Within r²SCAN, AgZn8Ga2 [C2/m, no. 12] is found to have an elastic tensor component C11 of 184 GPa, an elastic tensor component C12 of 60.3 GPa, an elastic tensor component C13 of 66.1 GPa, an elastic tensor component C22 of 114 GPa, an elastic tensor component C23 of 60.9 GPa and an elastic tensor component C33 of 84.5 GPa. Ba8PtN2 [C2/m, no. 12] was studied in r2SCAN+rVV10, where its elastic tensor component C46 equals 1.4 GPa. HfPdAl [P-62m, no. 189] was studied in r²SCAN, where its elastic tensor component C11 equals 245 GPa, its elastic tensor component C12 equals 98.5 GPa, its elastic tensor component C13 equals 130 GPa, its elastic tensor component C33 equals 189 GPa and its elastic tensor component C44 equals 97.9 GPa. Within r²SCAN, Ir5Zn2AlB2 [P4/mbm] is found to have an elastic tensor component C11 of 391 GPa, an elastic tensor component C12 of 195 GPa, an elastic tensor component C13 of 154 GPa, an elastic tensor component C33 of 509 GPa, an elastic tensor component C44 of 98.6 GPa and an elastic tensor component C66 of 109 GPa. CsCeCuS3 [Cmcm, no. 63] was studied in r2SCAN+rVV10, where its elastic tensor component C44 equals 14.7 GPa, its elastic tensor component C55 equals 28.3 GPa and its elastic tensor component C66 equals 20.3 GPa. Sc6CrRu5 [Cmmm, no. 65] was studied in r²SCAN, where its elastic tensor component C44 equals 46.1 GPa, its elastic tensor component C55 equals 45.6 GPa and its elastic tensor component C66 equals 80.3 GPa. Within r2SCAN+U, Ba2Co(AsO4)2 [P-1] is found to have an elastic tensor component C44 of 16.9 GPa, an elastic tensor component C55 of 21.2 GPa, an elastic tensor component C66 of 34.9 GPa, an elastic tensor component C14 of 5.8 GPa, an elastic tensor component C15 of -3.4 GPa and an elastic tensor component C16 of -9.8 GPa. YSc2Pd4Zn [R-3m, no. 166] was studied in r²SCAN, where its elastic tensor component C11 equals 154 GPa, its elastic tensor component C12 equals 88.1 GPa, its elastic tensor component C13 equals 80.5 GPa, its elastic tensor component C33 equals 92.5 GPa, its elastic tensor component C44 equals 19.1 GPa and its elastic tensor component C14 equals -4.3 GPa. Y4Ir3Ge [Pmm2, no. 25] was studied in r²SCAN, where its elastic tensor component C44 equals 53.8 GPa, its elastic tensor component C55 equals 39.7 GPa and its elastic tensor component C66 equals 49.7 GPa. CsSbBr6 [C2/m] was studied in r2SCAN+rVV10 (remark: elastically unstable), where its elastic tensor component C44 equals -2.1 GPa, its elastic tensor component C55 equals 8.3 GPa, its elastic tensor component C66 equals 2.5 GPa, its elastic tensor component C15 equals 6.4 GPa, its elastic tensor component C25 equals -0.6 GPa and its elastic tensor component C35 equals -0.5 GPa. Within r2SCAN+U, Sr6BiFe(BO3)6 [R-3, no. 148] is found to have an elastic tensor component C11 of 129 GPa, an elastic tensor component C12 of 45.4 GPa, an elastic tensor component C13 of 58.5 GPa, an elastic tensor component C33 of 187 GPa, an elastic tensor component C44 of 44.4 GPa and an elastic tensor component C14 of -2.8 GPa. AgZnAl4 [C2/m, no. 12] was studied in r²SCAN, where its elastic tensor component C44 equals 30.4 GPa, its elastic tensor component C55 equals 38.7 GPa, its elastic tensor component C66 equals 50.1 GPa, its elastic tensor component C15 equals -12.9 GPa, its elastic tensor component C25 equals -2.7 GPa and its elastic tensor component C35 equals 14.2 GPa. Ag2HgSiS4 [Pmn21] was studied in r²SCAN, where its elastic tensor component C44 equals 12.9 GPa, its elastic tensor component C55 equals 14.8 GPa and its elastic tensor component C66 equals 13.5 GPa. Ca2YScS4 [P2/m, no. 10] was studied in r²SCAN, where its elastic tensor component C11 equals 149 GPa, its elastic tensor component C12 equals 38.1 GPa, its elastic tensor component C13 equals 52.0 GPa, its elastic tensor component C22 equals 148 GPa, its elastic tensor component C23 equals 52.0 GPa and its elastic tensor component C33 equals 135 GPa. CaPdSn [P-62m, no. 189] was studied in r²SCAN, where its elastic tensor component C11 equals 116 GPa, its elastic tensor component C12 equals 62.0 GPa, its elastic tensor component C13 equals 53.4 GPa, its elastic tensor component C33 equals 108 GPa and its elastic tensor component C44 equals 36.6 GPa. Within r2SCAN+rVV10, C10H11CrNO2 [P21/m, no. 11] is found to have an elastic tensor component C11 of 16.8 GPa, an elastic tensor component C12 of 7.9 GPa, an elastic tensor component C13 of 10.9 GPa, an elastic tensor component C22 of 20.8 GPa, an elastic tensor component C23 of 6.2 GPa and an elastic tensor component C33 of 27.7 GPa.